DFT results

With PW91, we obtain for RuNiAl2 [Pmmm] (P4/mmm ordering, 33% unlike pairs) a density of states within about 0.4 eV of the Fermi level of 0.387 states/eV per atom and an energy relative to the Cmmm order of 23.62 meV/atom. Calculations on Hf3Nb2Se8Te2 [P3m1] with DFT-LDA yield a density of states within about 0.4 eV of the Fermi level of 0.424 states/eV per atom.